First-principles data

Compound & Space group & System & Functional & Remark & Result \\
\hline
ordered Ba$_{0.5}$Sr$_{0.5}$FeO$_3$ & Fm$\bar{3}$m & - & PBEsol & - & magnetization M 0.7 μB per atom \\
SrMg$_2$Sn$_2$ & I4/mmm & - & PBEsol & - & E$_{form}$ -0.3 eV atom⁻¹ \\
Ta$_2$V$_2$CN & P3m1 & - & SOGGA & - & DOS within ~0.2 eV of E$_F$ 0.430 states/eV per atom \\
AlBAs2 & P-4m2 & +1.6% uniaxial strain along [001] & r2SCAN & - & E(ε) − E(0) 2.385 meV/atom; uniaxial normal stress (compression negative) 2.666 GPa \\
B$_2$NP & R3m & - & PET-OMat-S (machine-learned potential) & - & E$_{form}$ -0.4 eV atom⁻¹ \\
Ni$_6$Ga$_4$AlSn & I4/mmm & - & rMS-RPBEl & doubtful: it includes the strain energy of another functional's geometry & E$_{form}$ -0.4 eV atom⁻¹ \\
GeSi5 & Imm2 & at 2 GPa & GFN1-xTB (tight binding) & - & theoretical minimum vertical band gap 0.745 eV \\
Cu2In & Cmcm & - & r2SCAN & - & cell parameter a 8.804 angstrom; unit cell dimension b 4.741 angstrom; unit cell dimension c 4.305 angstrom; crystallographic density D$_x$ 8.943 g/cm3; mean distance to the closest neighbouring atom 2.581 angstrom; shortest bond length from In to its first coordination sphere 2.697 angstrom \\
Y$_3$LuGa$_3$B & Cm & - & MACE-MPA-0 (machine-learned potential) & - & Hill shear modulus 34.55 GPa; VRH-averaged elastic modulus E 87.21 GPa; highest Γ-point phonon frequency of the simulation cell 334.8 cm⁻¹; ν$_H$ 0.262; longitudinal acoustic velocity (polycrystalline average) 4.147 km/s; transverse wave speed c$_T$ in a polycrystalline solid 2.354 km/s \\
BeZnTe2 & R3m & +3% biaxial strain in the (0001) plane & PBEsol & - & lowest q = 0 optical phonon frequency ν$_{opt}$ (minus sign if imaginary) 53.36 cm⁻¹; direction-averaged lattice contribution to the thermal conductivity at 300 K 18.77 W/(m·K); κ$_{ph}$(300 K) perpendicular to the c axis 19.43 W/(m·K); c-axis κ$_{lat}$ at 300 K 17.45 W/(m·K); average lattice thermal conductivity of the isotopically pure crystal at 300 K 20.24 W/(m·K) \\
GaAlBN3 & Imm2 & - & PBEsol & - & transverse wave speed c$_T$ in a polycrystalline solid 5.647 km/s; Θ$_D$ (elastic) 894.3 K; hole effective mass m$_h$* harmonically averaged over directions 0.621 m_e \\
LaGaO3 & P63/mmc & - & r2SCAN & without LO-TO splitting & top zone-centre optical mode 760 cm⁻¹ \\